We ran HSE on manganese replacing silicon in zinc-blende Si0.5Ge0.5 (ordered alloy, lowest-energy configuration for each charge state) (remark: not checked against measurements) and found that its algebraically smallest eigenvalue of P_ij, the elastic dipole tensor, in the -1 charge state with E_F at the valence-band edge (positive if the crystal expands) is -1.4 eV, its elastic dipole tensor, middle principal component, q = -1, E_F at VBM, positive if the defect expands the lattice is 6.7 eV and its highest principal component of the elastic dipole tensor, P_max (charge state -1, Fermi level at the valence band maximum, positive for expansion of the host) is 6.7 eV.

We ran DD-r2SCAN on a complex of silicon replacing hafnium and an oxygen-site vacancy in monoclinic hafnium oxide (P21/c) (global-minimum configuration found for each charge state) (remark: not checked against measurements) and found that its minimum principal component of the elastic dipole tensor for q = 0 (positive = expansive) is 0.0 eV, its second-largest principal component of the elastic dipole tensor for charge state 0 (positive if the defect expands the lattice) is 2.6 eV and its maximum eigenvalue of the elastic dipole tensor P_ij for q = 0 (positive = expansive) is 6.6 eV.

We ran r²SCAN on an oxygen-site vacancy in hafnium silicate (I41/amd) (global-minimum configuration found for each charge state) (remark: not checked against measurements) and found that its minimum principal component of the elastic dipole tensor for q = 0 (positive = expansive) is -8.4 eV, its second-largest principal component of the elastic dipole tensor for charge state 0 (positive if the defect expands the lattice) is -3.7 eV and its maximum eigenvalue of the elastic dipole tensor P_ij for q = 0 (positive = expansive) is -3.1 eV.

We ran r²SCAN on iron at an interstitial site in β-gallium oxide (C2/m) (in the lowest-energy configuration along its migration path) (remark: a rival form or path lies close; the supercell may bias an open shell's anisotropy; not checked against measurements) and found that its algebraically smallest eigenvalue of P_ij, the elastic dipole tensor, in the +3 charge state with E_F at the valence-band edge (positive if the crystal expands) is 13.9 eV, its elastic dipole tensor, middle principal component, q = +3, E_F at VBM, positive if the defect expands the lattice is 18.6 eV and its highest principal component of the elastic dipole tensor, P_max (charge state +3, Fermi level at the valence band maximum, positive for expansion of the host) is 23.0 eV.